{"compound": "WTe2", "system": "sheet, -0.8% biaxial strain in its plane", "method": "CHGNet 0.3.0 (machine-learned potential)", "remark": "without LO-TO splitting", "highest-frequency Γ mode without LO–TO splitting [cm-1]": 199}
{"compound": "ordered ZnS₀.₅Se₀.₅", "space_group": "P3m1", "method": "Stillinger-Weber (force field)", "remark": "without LO-TO splitting", "highest-frequency Γ mode without LO–TO splitting [cm-1]": 446}
{"compound": "ordered Hf₀.₅Zr₀.₅Se₂", "space_group": "I-4m2", "system": "+3% uniaxial strain along [001]", "method": "GGA-PBE", "remark": "without LO-TO splitting", "highest-frequency Γ mode without LO–TO splitting [cm-1]": 198}
{"compound": "ordered CuAl₀.₅Ga₀.₅S₂", "space_group": "I-4", "system": "-3% biaxial strain in the (001) plane, other dimensions held", "method": "GGA-PBE", "remark": "without LO-TO splitting", "highest-frequency Γ mode without LO–TO splitting [cm-1]": 456}
{"compound": "Ti₄AlGeC₂", "space_group": "P-6m2", "method": "PET-OMat-S (machine-learned potential)", "remark": "without LO-TO splitting", "highest-frequency Γ mode without LO–TO splitting [cm-1]": 639}
{"compound": "ordered Sr₀.₅Ca₀.₅S", "space_group": "R-3m", "method": "MACE-MPA-0 (machine-learned potential)", "remark": "without LO-TO splitting", "highest-frequency Γ mode without LO–TO splitting [cm-1]": 242}
{"compound": "Ca₃Cu₈", "space_group": "Im-3m", "method": "MACE-MPA-0 (machine-learned potential)", "remark": "without LO-TO splitting", "highest-frequency Γ mode without LO–TO splitting [cm-1]": 212}
{"compound": "CaCoNiSb₂", "space_group": "I-4m2", "method": "MACE-MPA-0 (machine-learned potential)", "remark": "without LO-TO splitting", "highest-frequency Γ mode without LO–TO splitting [cm-1]": 207}
{"compound": "In₃Te₄", "space_group": "Fd-3m", "method": "GGA-PBE", "remark": "without LO-TO splitting", "highest-frequency Γ mode without LO–TO splitting [cm-1]": 135}
{"compound": "NbTi3Si4", "space_group": "Pmmm", "method": "PET-OMat-S (machine-learned potential)", "remark": "without LO-TO splitting", "highest-frequency Γ mode without LO–TO splitting [cm-1]": 380}
{"compound": "ThAu₂Al₂", "space_group": "P4/nmm", "system": "-0.75% biaxial strain in the (110) plane", "method": "PET-OMat-S (machine-learned potential)", "remark": "without LO-TO splitting", "highest-frequency Γ mode without LO–TO splitting [cm-1]": 340}
{"compound": "RuBi₂FeO₆", "space_group": "C2/m", "method": "PET-OMat-S (machine-learned potential)", "remark": "without LO-TO splitting", "highest-frequency Γ mode without LO–TO splitting [cm-1]": 634}
{"compound": "InTe", "system": "2D sheet, on the lattice of InSe", "method": "GGA-PBE", "remark": "without LO-TO splitting", "highest-frequency Γ mode without LO–TO splitting [cm-1]": 212}
{"compound": "Rb₂Cs₂PI", "space_group": "R-3m", "method": "DFT-LDA", "remark": "without LO-TO splitting", "highest-frequency Γ mode without LO–TO splitting [cm-1]": 185}
{"compound": "MgZn3O4", "space_group": "P3m1", "method": "GGA-PBE", "remark": "without LO-TO splitting", "highest-frequency Γ mode without LO–TO splitting [cm-1]": 571}
{"compound": "hcp Ir", "system": "-2% biaxial strain in the (0001) plane", "method": "GGA-PBE", "remark": "without LO-TO splitting", "highest-frequency Γ mode without LO–TO splitting [cm-1]": 188}